Computed values

- Sn2WTh(101) surface [Pnma]: r2SCAN+rVV10 surface energy 0.93 J/m²
- CsCl-type MgLa: r2SCAN meta-GGA bulk modulus 34 GPa
- FeCo3Ni3 [R3m]: r2SCAN meta-GGA energy of formation 0.00 eV per atom
- Zr5C4 [R-3m], dilute Sb solute: DFT (PBEsol) heat of solution of Sb on C's site 1.95 eV, heat of solution of Sb on C's site at saturation 3.78 eV, change of volume by one atom of Sb on C's site 16.7 Å³